Si, selenium on a lattice site neighboring oxygen in an interstitial position, net spin 1 μB at charge +1 and 0 μB at charge 0 / r²SCAN (remark: such values missed their lab check) / Franck–Condon energy E$_{FC}$ in final charge state +1, from the ground-state geometry of initial charge state 0: 0.02 eV / electron–phonon coupling strength (Huang–Rhys factor) in charge state +1, from the geometry of charge state 0: 0.60 / accepting-mode phonon energy ħΩ for charge state +1, along the +1/0 configuration coordinate: 28 meV / Franck–Condon energy E$_{FC}$ in final charge state 0, from the ground-state geometry of initial charge state +1: 0.02 eV / electron–phonon coupling strength (Huang–Rhys factor) in charge state 0, from the geometry of charge state +1: 0.57 / accepting-mode phonon energy ħΩ for charge state 0, along the +1/0 configuration coordinate: 27 meV
monoclinic HfO$_2$ (No. 14), niobium substituting for hafnium neighboring a vacancy on the oxygen sublattice, on the O site with 4 Hf neighbours at a mean 2.20 Å, net spin 1 μB at charge -2 and 2 μB at charge -3, in a metastable form at charge -3 / r²SCAN (remark: one charge would lose its carrier to a band; from an extrapolated curve; such values missed their lab check) / Franck–Condon energy E$_{FC}$ in final charge state -3, from the ground-state geometry of initial charge state -2: 0.62 eV / electron–phonon coupling strength (Huang–Rhys factor) in charge state -3, from the geometry of charge state -2: 17
β-Si$_3$N$_4$, titanium substituting for silicon, net spin 0 μB at charge 0 and 1 μB at charge -1 / DD-r2SCAN (remark: such values missed their lab check) / Franck–Condon energy E$_{FC}$ in final charge state 0, from the ground-state geometry of initial charge state -1: 0.82 eV / electron–phonon coupling strength (Huang–Rhys factor) in charge state 0, from the geometry of charge state -1: 10 / accepting-mode phonon energy ħΩ for charge state 0, along the 0/-1 configuration coordinate: 72 meV / Franck–Condon energy E$_{FC}$ in final charge state -1, from the ground-state geometry of initial charge state 0: 0.81 eV / electron–phonon coupling strength (Huang–Rhys factor) in charge state -1, from the geometry of charge state 0: 10 / accepting-mode phonon energy ħΩ for charge state -1, along the 0/-1 configuration coordinate: 69 meV
low quartz (SiO$_2$), phosphorus substituting for silicon, net spin 0 μB at charge +1 and 1 μB at charge 0 / r²SCAN (remark: one charge is never the lowest (negative U); from an extrapolated curve; such values missed their lab check) / Franck–Condon energy E$_{FC}$ in final charge state 0, from the ground-state geometry of initial charge state +1: 3.87 eV / electron–phonon coupling strength (Huang–Rhys factor) in charge state 0, from the geometry of charge state +1: 87
GaN, antimony substituting for gallium, net spin 0 μB at charge +2 and 1 μB at charge +1 / HISS (remark: such values missed their lab check) / Franck–Condon energy E$_{FC}$ in final charge state +2, from the ground-state geometry of initial charge state +1: 1.10 eV / electron–phonon coupling strength (Huang–Rhys factor) in charge state +2, from the geometry of charge state +1: 24 / accepting-mode phonon energy ħΩ for charge state +2, along the +2/+1 configuration coordinate: 43 meV / accepting-mode phonon energy ħΩ for charge state +1, along the +2/+1 configuration coordinate: 38 meV / full width at half maximum of the emission band at 0 K for hole capture at charge +1: 0.54 eV
4H-SiC (P63mc), Hg on Si's site, on the hexagonal site of Si, net spin 1 μB at charge -1 and 0 μB at charge -2 / DD-r2SCAN (remark: such values missed their lab check) / Franck–Condon energy E$_{FC}$ in final charge state -1, from the ground-state geometry of initial charge state -2: 0.29 eV / electron–phonon coupling strength (Huang–Rhys factor) in charge state -1, from the geometry of charge state -2: 5.8 / accepting-mode phonon energy ħΩ for charge state -1, along the -1/-2 configuration coordinate: 40 meV / Franck–Condon energy E$_{FC}$ in final charge state -2, from the ground-state geometry of initial charge state -1: 0.32 eV / electron–phonon coupling strength (Huang–Rhys factor) in charge state -2, from the geometry of charge state -1: 6.0 / accepting-mode phonon energy ħΩ for charge state -2, along the -1/-2 configuration coordinate: 44 meV